First-principles data

When Rb2Sn2O3 (R-3m) is calculated with r2SCAN+rVV10, the change of the mean refractive index with pressure is 30.83 10⁻³ per GPa, the largest stress-optic coefficient is 27.9 per TPa, the largest acousto-optic figure of merit for longitudinal sound is 69.59 10⁻¹⁵ s³/kg and the largest Brillouin figure n⁷p²/ρv is 1544.2 10⁻⁹ m² s/kg.

When AgNO3 (R3c) is calculated with r2SCAN+rVV10, the change of the mean refractive index with pressure is 18.68 10⁻³ per GPa, the largest acousto-optic figure of merit for longitudinal sound is 33.8 10⁻¹⁵ s³/kg and the largest Brillouin figure n⁷p²/ρv is 597.2 10⁻⁹ m² s/kg.